When ZnPtFeTi (F-43m) is calculated with DFT (r2SCAN), the Ti 3d orbital occupancy per atom is 3.0, the titanium 3d band centre (filled states only, Fermi level at zero) is -2.21 eV, the Fe 3d orbital occupancy per atom is 6.8, the iron 3d band centre (filled states only, Fermi level at zero) is -2.17 eV, the Pt 5d orbital occupancy per atom is 9.0 and the platinum 5d band centre (filled states only, Fermi level at zero) is -4.13 eV.